With r2SCAN, we obtain for interfacial Mn replacing Ni in the CSL-matched NiAl(110)/AlN(000-1) interface with N-terminated wurtzite AlN (on the most strongly compressed Ni site, 0.93 nm²/solute, 8:11 matched surface cells, rotated 12.4°, AlN strained by 3.7%/-2.7%) (remark: not checked against measurements; an idealized interface, with no sites tried inside the AlN) a segregation energy from a substitutional site in bulk NiAl (negative if bound) of -0.52 eV.